B3LYP-D4/C-PCM run on fourth transition state in the aqueous cleavage of the Y-O bond of Y(OH)F(H2O)-OY(OH)2(H2O) (a cluster model of Y2O3) by H3PO4, 3 further explicit waters, etchant at 1 mol/L, a path on which the metal first binds the new group; at this point: Y-O breaks (remark: the vibrations don't confirm a saddle) finished: Y(central)–O(leaving) bond length = 3.374 angstrom, imaginary frequency magnitude = 19 cm⁻¹
B3LYP-D4/C-PCM run on the third transition state in the aqueous cleavage of the Y-O bond of YF2(H2O)-OY(OH)2(H2O) (a cluster model of Y2O3) by HF, 3 further explicit waters, etchant at 1 mol/L, a path on which the metal first binds the new group; at this point: Y-O breaks finished: Y(central)–O(leaving) bond length = 2.949 angstrom, imaginary frequency magnitude = 103 cm⁻¹
B3LYP-D4/C-PCM run on first intermediate (IM1) of the aqueous YCl2(H2O)-OY(OH)2(H2O) + HCl reaction (Y–O cleavage, Y2O3 cluster model), 3 further explicit waters, etchant at 1 mol/L, its parts already together, a path on which the metal first binds the new group; at this point: with the bond whole and a new group other than water on the metal finished: Y(central)–O(leaving) bond length = 2.280 angstrom
B3LYP-D4/C-PCM run on fourth transition state in the aqueous cleavage of the Y-O bond of YCl2(H2O)-OY(OH)2(H2O) (a cluster model of Y2O3) by H2O2 (keeping its O-O bond), 3 further explicit waters, etchant at 1 mol/L, a path on which the metal first binds the new group; at this point: Y-O breaks finished: Y(central)–O(leaving) bond length = 3.231 angstrom, imaginary frequency magnitude = 80 cm⁻¹
B3LYP-D4/C-PCM run on second transition state in the aqueous cleavage of the Y-O bond of Y(OH)2(H2O)-OSi(OH)3 (a cluster model of a silicate of Y) by H3PO4, 3 further explicit waters, etchant at 1 mol/L, a path on which the metal first binds the new group; at this point: 2 H transfers finished: Y(central)–O(leaving) bond length = 2.319 angstrom, imaginary frequency magnitude = 1012 cm⁻¹